Computed values

[ωB97M-V//ωB97X-D3(BJ)] gaseous ScCl3(NMe3), name: trichloro(trimethylamine)scandium: Cl 3p share of the orbital emptied by vertical ionization = 99 %, root-mean-square radius of the orbital emptied by vertical ionization = 2.5 Å
[rev-vdW-DF2//r²SCAN+rVV10] (100) surface of LiF, reaction Li* + F* + iPrOH(g) → Li vacancy + Li(OiPr)(g) + HF(g) at a top Li atom (originally bonded to 5 F), 1.18 nm² cell (remark: r2SCAN+rVV10 missed its lab check on which materials etch): overall reaction energy per atom removed = 4.48 eV
[HSE06//r²SCAN+rVV10] GaN(0001) with a 3/4 ratio of F to top-layer Ga, after replacement of 5.7 N per nm² with 3 F per N, removal of one surface atom as GaF3(g), 1.05 nm² cell (remark: not checked against measurements; a rebuilt layer, which a real surface needn't reach; an upper bound; the polar slab has an unscreened field): removal energy (at the easiest site found, with any ligands taken from the surface) = 1.39 eV
[rev-vdW-DF2] α-cristobalite SiO2(101) surface with 4.9 single silanol groups per nm², band of the symmetric C-H stretch of CH3 bonded to Si (3 modes per cell) at the reacting site before the step O-SiMe3* + WF6 → O-WF5* + SiMe3F (earlier: SiMe3(NMe2) binds at O-H and loses NMe2 as HNMe2), 1.6 nm² cell: mean length of the stretching bonds = 1.103 Å
[ωB97M-V/SMD//B3LYP-D4 with no outer waters] aqueous-phase [Fe(C2H3O2)2(H2O)4], octahedral, quintet, ligand bound by 2 carboxyl O; ligand, in any protonation state: acetate: intrinsic atomic orbital charge on Fe = 1.41 e, mean intrinsic atomic orbital charge per acetate ligand = -0.76 e, mean intrinsic atomic orbital charge per water ligand = 0.02 e, intrinsic atomic orbital charge on the most positive H = 0.430 e, spin population on Fe = 3.79
[DFT-r2SCAN] wurtzite AlN [P63mc, #186], B–Y complex (B_Al–Y_Al), charge 0, atom: N with 1 B at 1.47 Å, 2 Al at 1.89 Å and 1 Y at 2.21 Å, 1.5 Å from the defect: Bader charge of N (ground state) = -2.27 e, change in the Bader charge of N (from the perfect crystal) = 0.13 e
[RPBE] C dangling bond (three Si back bonds) near the interface of SiO2 with the polar faces of 4H-SiC, 0.8 Å into the 4H-SiC from interface 2, the C face, (000-1), of 4H-SiC against SiO2, total charge 0, reaction: C-H → bare C + H on a nearby anion (remark: one path at one site in one model; the products have a lower arrangement; the same calculation in HSE06 missed its lab check): reverse barrier = 0.27 eV, reaction energy (final less initial state) = 2.25 eV
[PBEsol on HSE06 geometries] monoclinic ZrO2 [P21/c], Mn on Zr's site, charge 0, spin 3/2, about C1 symmetry, nucleus: O with 1 Mn at 1.84 Å and 2 Zr at 2.10 to 2.18 Å, 1.84 Å from the atom with the most spin: isotropic ¹⁷O hyperfine coupling a = 0.32 MHz, axial ¹⁷O hyperfine coupling b (A∥ = a + 2b) = 4.08 MHz, quadrupole coupling eQVzz/h of ¹⁷O = -3.88 MHz, net spin on the atom (in its Voronoi cell) = 0.071 electrons
[LAK on r²SCAN geometries] amorphous In-Ga mixed oxide with a molar In-to-Ga ratio of 3:1, O atom (bonded to 3 In and 1 Ga at 1.85 to 2.64 Å), defect-free, quenched sample 6 (remark: such values missed their lab check; a learned potential made the glass): quadrupole coupling C_Q of ¹⁷O = 2.77 MHz
[PBE0-D3(BJ) on r²SCAN+rVV10 geometries] amorphous GeS2, reaction Ge-S + NH3 → Ge-NH2 + H-S of one molecule with one Ge-S bond, at one 2.23 Å bond picked as typical, with the attacked Ge bonded to 4 S, and the leaving S to 2 Ge at an angle of 109° to the bond (remark: barely checked against measurements; a learned potential made the glass; probably about 0.2 eV too low, to judge by coupled cluster on molecules; a higher saddle may lie on the way): transition-state energy (relative to the free gas and the empty glass) = 0.97 eV, activation barrier (from the molecule's lowest state beside the bond) = 0.86 eV
[DFT-HSE06] zinc-blende InP [F-43m], Pt on In's site, in its lowest form at each charge (remark: the spin is unsure): transition level above valence band (+1/0) = 0.28 eV, pressure coefficient of the transition level's height above the valence band (+1/0) = -3 meV/GPa, pressure coefficient of the transition level's depth below the conduction band (+1/0) = 92 meV/GPa
[HSE06 ΔSCF on r²SCAN+rVV10 geometries] amorphous HfO2 with a surface fluorine density of 6.7 nm⁻², Cl atom (in Cl5Si2; bonded to Si, and to Hf of the surface) of reacted Si2Cl6 (split into Cl5FSi2 (with F from the slab, on Hf) and Cl (on Hf)), coverage 0.84 per nm² (remark: its lab check passed, but had no case like this; one small patch, and a learned potential made the glass; the surface is metastable, as it has a lower form; other products may be lower): core-level Cl 2p3/2 binding energy (from the vacuum level of the adsorbate-free surface, calibrated to one measured line) = 206.54 eV